* bare Si(100), with buckled dimers (p(2×2)), one impact of a neutral 50 eV Ar atom, incident at 30° from the normal, on a line that passes 0.69 Å from Si at the top and 1.27 Å from Si 1.4 Å below the top, slab at 0 K: RPBE on r2SCAN geometries (remark: not checked against measurements; not converged with the k-mesh; one trajectory, not a mean) net energy change of the relaxed slab plus any departed species at rest, relative to the pristine slab and the free projectile 7.89 eV